DFT results

CoTeI, neutral iodine vacancy (V_{I}) in a sheet, 36-atom supercell, referenced to the pure elements
functional: HSE06 hybrid DFT
remark: doubtful: it includes the strain energy of another functional's geometry
defect formation energy: 1.90 eV

Rh2Cr, slab model of the (001) surface, around 11 Å in thickness
functional: DFT (PBEsol)
work function: 4.97 eV

AuZr8 [I4/mmm]
functional: mBEEF
density of states within about 0.2 eV of the Fermi level: 1.280 states/eV per atom

Cu3Ba4O6Se [Im-3m], neutral oxygen self-interstitial (O_{i}), 28 atoms/cell
functional: r2SCAN meta-GGA
density of states within about 0.4 eV of the Fermi level: 0.151 states/eV per atom

ordered CdS0.2Se0.8 [I-4], neutral cadmium vacancy (V_{Cd}) (next to 1 S and 3 Se), 30 atoms/cell
functional: r2SCAN+D3(BJ)-ATM
remark: doubtful: the moment doesn't fit the electron count, so bands are partly filled on this k-mesh
net spin moment of the cell: 1.744 μB
largest spin moment on one atom: 0.263 μB

γ-indium(II) selenide [R3m], tin on the selenium site (Sn_{Se}) (site 2 of 2), on 1 of 14 sublattice sites
functional: HSE12s
theoretical widest gap near the Fermi level: 0.543 eV
theoretical gap between filled and empty levels: 0.543 eV
net spin moment of the cell: 0.000 μB
largest spin moment on one atom: 0.000 μB
measured: undoped InSe (γ, R3m): band gap 1.29 eV

PtHfSi [Pnma], niobium on the hafnium site (Nb_{Hf}), on 1 of 8 sublattice sites
functional: r2SCAN meta-GGA
lattice constant a: 6.540 Å
lattice constant b: 3.883 Å
lattice constant c: 7.508 Å
mean distance from the doped site to its 15 nearest neighbours: 3.015 Å
change in volume per atom: -0.691 %

ordered AlP0.5Sb0.5 [R3m]
functional: HSE06 hybrid DFT
theoretical smallest direct gap: 1.232 eV

(100)-oriented stannite CdCu2SiTe4 surface [I-42m], 15.2 Å slab
functional: HSE06 hybrid DFT
ionization energy: 5.76 eV

(010)-oriented ZnCsAs surface [C2/m], 8.3 Å slab
functional: TM
remark: doubtful: it includes the strain energy of another functional's geometry
surface energy: 0.50 J/m2

Cs6Fe2O5 [Cm], Rb substituting for Cs (18-fold site), 1 in 12
functional: r2SCAN meta-GGA
net spin moment of the cell: 0.000 μB
largest spin moment on one atom: 3.262 μB

Rh2PdSe4 [Fd-3m]
functional: DFT (PBEsol)
density of states within about 0.4 eV of the Fermi level: 0.515 states/eV per atom
shear modulus (Hill average): 23.03 GPa
Young's modulus (Hill average): 64.81 GPa
elastic constant C11: 143.5 GPa
elastic constant C12: 102.4 GPa
elastic constant C44: 24.86 GPa

Mn2FePtNiPd7 [Cm]
functional: PET-OMat-S (machine-learned potential)
energy of formation: -0.20 eV/atom

In2AlAs3 [C2221], (110) surface, 16.9 Å film
functional: HISS
theoretical band gap: 1.56 eV

(001)-oriented RuW5Ta6 surface [Immm], 6.8 Å slab
functional: HSE06 hybrid DFT
density of states within about 0.2 eV of the Fermi level: 0.776 states/eV per atom

Gd2SCl4 [C2/c], neutral S-on-Cl antisite (next to 2 Gd), 28-atom cell, from the pure elements
functional: PET-OMat-S (machine-learned potential)
defect formation energy: 2.49 eV

Sn2PbSSe2 [I4/mmm]
functional: DFT (PBEsol)
lattice constant a: 4.189 Å
lattice constant c: 17.79 Å
density: 6.752 g/cm³
mean distance to the nearest neighbour: 2.927 Å
shortest distance between two atoms: 2.891 Å

(11-20)-oriented ordered Ta1.5Nb0.5CN surface [P-6m2], 4.5 Å slab
functional: DFT (PBEsol)
theoretical band gap: 0.00 eV

(001)-oriented BiIn2Sr surface [Pmmn], 15.2 Å slab
functional: rev-vdW-DF2
theoretical band gap: 0.00 eV

SnCuCa [Pnma], neutral tin vacancy (V_{Sn}), 24 atoms/cell
functional: r2SCAN meta-GGA
mean outward shift of the defect site's first shell of neighbours: 0.042 Å
largest shift of a host atom: 0.283 Å

(100)-oriented ordered AgGaS0.5Se1.5 surface [C2], 10.9 Å slab
functional: r2SCAN meta-GGA
electron affinity: 4.60 eV

(100)-oriented PoGa2Se4 surface [I4/m], 7.5 Å slab
functional: DFT (PBEsol)
theoretical smallest direct gap: 1.402 eV

Ag3Gd3SiGe2 [P-6]
functional: r2SCAN meta-GGA
energy of mixing from GdAgSi and GdAgGe in the P-62m structure: 0.190 meV/atom
Poisson's ratio (Hill average): 0.251
longitudinal speed of sound in a polycrystal: 4.309 km/s
transverse speed of sound in a polycrystal: 2.485 km/s
elastic Debye temperature: 298.2 K

ZrMgSb, slab model of the (001) surface, thickness t ≈ 7 Å (ordered-cell indices), Zn substitution at the outermost Mg sites
functional: r2SCAN meta-GGA
density of states within about 0.2 eV of the Fermi level: 0.463 states/eV per atom